With PBEsol, we obtain for C2NbMo3 (P-3m1) a near-Fermi-level density of states (DOS, window half-width ≈ 0.4 eV) of 0.447 states/eV per atom, a VRH shear modulus G of 153.9 GPa, an isotropic Young's modulus in the Voigt–Reuss–Hill (VRH) scheme of 389.1 GPa, a C<sub>11</sub> of 507.9 GPa, a C<sub>12</sub> of 131.4 GPa and a C<sub>13</sub> of 178.4 GPa.
Calculations on In4AlBi5 (I-4) with r2SCAN+D3(BJ)-ATM yield a near-Fermi-level density of states (DOS, window half-width ≈ 0.4 eV) of 0.071 states/eV per atom.
Calculations on AuPdSn (#44) with PBEsol yield a near-Fermi-level density of states (DOS, window half-width ≈ 0.4 eV) of 0.378 states/eV per atom, a maximum phonon frequency at Γ (simulation cell) of 191.9 cm^-1, a ħω_p (directional average) of 6.274 eV and a ⟨ρλ⟩ (orientational average) of 11.20 10⁻¹⁶ Ω m².
Calculations on Ru<sub>2</sub>CuPtO<sub>8</sub> (#71) with HSE06 yield a near-Fermi-level density of states (DOS, window half-width ≈ 0.4 eV) of 0.256 states/eV per atom.
Calculations on L10 VRh with HSE06 yield a near-Fermi-level density of states (DOS, window half-width ≈ 0.4 eV) of 0.811 states/eV per atom.
Calculations on TiCrSi<sub>4</sub>C<sub>6</sub> (#25) with PBEsol yield a near-Fermi-level density of states (DOS, window half-width ≈ 0.4 eV) of 0.261 states/eV per atom, a spin polarization around the Fermi energy of 21.16 %, a VRH shear modulus G of 93.61 GPa, an isotropic Young's modulus in the Voigt–Reuss–Hill (VRH) scheme of 242.9 GPa, a largest atomic spin magnetic moment of 0.931 Bohr magnetons and an isotropic Poisson ratio (VRH) of 0.297.
Calculations on WSiO<sub>4</sub> (#109) (using the RuWO<sub>4</sub> cell parameters) with AM05 yield a near-Fermi-level density of states (DOS, window half-width ≈ 0.4 eV) of 0.604 states/eV per atom.
With LDA, we obtain for WHfSe3Te (P3m1) a near-Fermi-level density of states (DOS, window half-width ≈ 0.4 eV) of 0.363 states/eV per atom.
Calculations on VCrNbC<sub>3</sub> (#5) with HSE12s yield a near-Fermi-level density of states (DOS, window half-width ≈ 0.4 eV) of 0.203 states/eV per atom, a spin polarization around the Fermi energy of -43.39 % and a largest atomic spin magnetic moment of 2.554 Bohr magnetons.
With LDA, we obtain for PtSi<sub>2</sub> (#58) a near-Fermi-level density of states (DOS, window half-width ≈ 0.4 eV) of 0.325 states/eV per atom.
Calculations on Ta<sub>2</sub>Nb<sub>2</sub>W<sub>4</sub>BC<sub>3</sub> (#8) with r2SCAN yield a near-Fermi-level density of states (DOS, window half-width ≈ 0.4 eV) of 0.363 states/eV per atom, a maximum phonon frequency at Γ (simulation cell) of 741.5 cm^-1 and an energy of mixing ΔE<sub>mix</sub> (reference states: TaNbW<sub>2</sub>C<sub>2</sub> and TaNbW<sub>2</sub>B<sub>2</sub>, both in space group Pm) of -29.16 meV per atom.
With r2SCAN+D3(BJ)-ATM, we obtain for Nb<sub>5</sub>Mo<sub>3</sub>C<sub>4</sub> (#8) a near-Fermi-level density of states (DOS, window half-width ≈ 0.4 eV) of 0.416 states/eV per atom and an energy of mixing ΔE<sub>mix</sub> (reference states: Mo<sub>2</sub>C and Nb<sub>2</sub>C, both in space group P-3m1) of -23.53 meV per atom.
With PBEsol, we obtain for Sr4Au4BiSb3 (P-43m) a near-Fermi-level density of states (DOS, window half-width ≈ 0.4 eV) of 0.121 states/eV per atom.
Calculations on Hf<sub>2</sub>RuTiO<sub>8</sub> (#65) (using the Hf<sub>2</sub>ZrTiO<sub>8</sub> cell parameters) with N12 yield a near-Fermi-level density of states (DOS, window half-width ≈ 0.4 eV) of 0.286 states/eV per atom, a spin polarization around the Fermi energy of -91.83 % and a largest atomic spin magnetic moment of 1.407 Bohr magnetons.
With LDA, we obtain for Ni<sub>4</sub>In<sub>5</sub>Sn<sub>3</sub> (#215) a near-Fermi-level density of states (DOS, window half-width ≈ 0.4 eV) of 0.354 states/eV per atom.
With vdW-DF-C09, we obtain for Zr3PdZn2 (P4/mmm) a near-Fermi-level density of states (DOS, window half-width ≈ 0.4 eV) of 0.778 states/eV per atom.